Calculated properties

r2SCAN+rVV10 run on Ac1 Cs2 S4 U1 (space group P2/m, #10) finished: n(U 5f) per atom summed over filled states = 3.2, centroid of the occupied U 5f PDOS (E_VBM = 0) = -0.37 eV, n(S 3p) per atom summed over filled states = 4.8, centroid of the occupied S 3p PDOS (E_VBM = 0) = -3.57 eV
r2SCAN meta-GGA run on Fe12 Hf2 P7 (space group P-6, #174) finished: logarithmic volume derivative of the magnetic moment = 2.90, bulk modulus (K) = 192 GPa
r2SCAN shifted to the HSE06 gap run on F6 Sn1 Ti1 (space group Fm-3m, #225) finished: lowest photon energy with direct absorption coefficient α_dir ≥ 10 μm⁻¹ = 5.73 eV, absorption coefficient at 589 nm from direct transitions = 0.00 per μm, maximum theoretical PV efficiency for a 0.5-micrometer-thick absorber (direct absorption only) = 0.0 %
r2SCAN shifted to the HSE06 gap run on CsCm(SeO4)2 (space group P-3, #147) finished: refractive index perpendicular to the c axis at 589 nm = 1.64, refractive index n in the crystallographic c direction at λ = 589 nm = 1.67
r2SCAN meta-GGA run on Au4 Ca3 Sb2 (space group C2/m, #12) finished: R(450 nm) = 54 %, R(550 nm) = 55 %, R(633 nm) = 52 %, R(650 nm) = 50 %
r2SCAN meta-GGA run on Ir1 Ni1 P1 (space group F-43m, #216) (remark: metallic, and in good metals electrons carry most of the heat) finished: B/G ratio = 3.66, longitudinal sound velocity vL = 5.35 km/s, transverse sound velocity = 2.39 km/s, average sound velocity = 2.70 km/s, θD = 342 K, minimum lattice thermal conductivity = 1.0 W/(m K)
r2SCAN meta-GGA run on Cu1 Lu1 O1 S1 (space group P4/nmm, #129) finished: distance to the convex hull = 61 meV/atom, atomisation energy per atom = 5.69 eV/atom, crystallographic density Dx = 8.17 g cm⁻³
r2SCAN+rVV10 shifted to the HSE06 gap run on Ca1 Cl4 Cs2 (space group I4/mmm, #139) finished: lowest photon energy with direct absorption coefficient α_dir ≥ 1 μm⁻¹ = 6.63 eV, theoretical absorption onset energy minus bandgap = 0.11 eV, lowest photon energy with direct absorption coefficient α_dir ≥ 10 μm⁻¹ = 7.31 eV, absorption coefficient at 589 nm from direct transitions = 0.00 per μm, maximum theoretical PV efficiency for a 0.5-micrometer-thick absorber (direct absorption only) = 0.0 %
r2SCAN meta-GGA run on Co1 Sc3 Zr1 (space group C2/m, #12) finished: total magnetic moment per atom = 0.10 μB/atom
r2SCAN meta-GGA run on ZrSb4O12 (space group I4/mmm) finished: shear modulus of elasticity = 107 GPa, Young's modulus = 263 GPa, Poisson ratio = 0.23, crystallographic density Dx = 5.86 g cm⁻³, bulk modulus (K) = 163 GPa, elastic anisotropy (universal index) = 0.43
r2SCAN meta-GGA run on Ir2 Sc1 Ti2 (space group Cmcm, #63) finished: EFG Vzz (Sc) = -1.64 ×10²¹ V/m², EFG asymmetry (Sc) = 0.20, magnitude of CQ(Sc) = 8.71 MHz, Sc NQR frequency ν_NQR (highest line) = 1.86 MHz
r2SCAN meta-GGA run on Al1 In2 La1 Pd4 (space group R-3m, #166) finished: reflection dip wavelength λ_dip = 420 nm, reflectance at the dip = 35 %
r2SCAN+rVV10 run on La1 P2 Rb1 S6 (space group P2_1/c, #14) finished: distance to the convex hull = 0.0 meV/atom, atomisation energy per atom = 4.27 eV/atom, crystallographic density Dx = 3.18 g cm⁻³
r2SCAN meta-GGA run on Co10 La1 Y1 (space group Pmmm, #47) finished: total magnetic moment per atom = 1.30 μB/atom
r2SCAN meta-GGA run on Mn2 Na2 S3 (space group C2/c, #15) finished: shear modulus of elasticity = 19.0 GPa, Young's modulus = 49.1 GPa, Poisson ratio = 0.29, crystallographic density Dx = 2.83 g cm⁻³, bulk modulus (K) = 38.0 GPa, elastic anisotropy (universal index) = 0.30
r2SCAN meta-GGA run on Ge2 Ir1 Zn1 (space group Cmcm, #63) finished: NN Ge–Ge separation = 2.54 Å, shortest Ir–Zn bond length = 2.55 Å
r2SCAN meta-GGA run on Ir1 La2 Mg4 Ru1 (space group Amm2, #38) finished: interband contribution to ε2 at 0.5 eV = 73, interband contribution to ε2 at 0.75 eV = 37, interband contribution to ε2 at 1 eV = 26, interband contribution to ε2 at 1.25 eV = 23, interband contribution to ε2 at 1.5 eV = 21, interband contribution to ε2 at 2 eV = 17
r2SCAN meta-GGA run on chalcopyrite MgSnP2 finished: rate of change of the band gap with pressure = 86.6 meV/GPa, theoretical dE_g/d ln V = -5.44 eV, theoretical change in the smallest direct energy gap per unit volumetric strain = -5.44 eV, bulk modulus (K) = 62.9 GPa
r2SCAN meta-GGA run on Cu1 Ru1 Zr3 (space group Cmcm, #63) finished: formation enthalpy = -0.32 eV/atom
r2SCAN+rVV10 shifted to the HSE06 gap run on Ca3 P2 (space group P-3m1, #164) finished: theoretical absorption onset energy minus bandgap = 0.71 eV, lowest photon energy with direct absorption coefficient α_dir ≥ 10 μm⁻¹ = 2.73 eV, absorption coefficient at 589 nm from direct transitions = 0.00 per μm, maximum theoretical PV efficiency for a 0.5-micrometer-thick absorber (direct absorption only) = 6.7 %
r2SCAN meta-GGA run on Ag3 Hf1 S8 Sc3 (space group C2/m, #12) finished: electron effective mass along the b axis = 0.61 m0, electron mass 8° off the a-axis = 1.1 m0, conduction-band effective mass at 8° from the normal to the (001) plane = 1.8 m0
r2SCAN+rVV10 run on Bi2 La4 Sb1 Se1 (space group P2/m, #10) finished: normalized first moment of the occupied Bi 6p projected density of states about EF = -2.17 eV, n(Sb 5s) per atom summed over filled states = 1.5, normalized first moment of the occupied Sb 5s projected density of states about EF = -9.19 eV, n(Sb 5p) per atom summed over filled states = 3.7, normalized first moment of the occupied Sb 5p projected density of states about EF = -2.41 eV, n(Se 4p) per atom summed over filled states = 4.6
r2SCAN+rVV10 shifted to the HSE06 gap run on Cs2AmBr6 (space group P-3m1) finished: theoretical absorption onset energy minus bandgap = 0.12 eV, lowest photon energy with direct absorption coefficient α_dir ≥ 10 μm⁻¹ = 0.97 eV, absorption coefficient at 589 nm from direct transitions = 5.0 per μm, maximum theoretical PV efficiency for a 0.5-micrometer-thick absorber (direct absorption only) = 21.4 %
r2SCAN meta-GGA run on CoIrGe4 (space group P4/mmm) finished: ε′(633 nm) = -3.3, Im(ε) at 633 nm = 16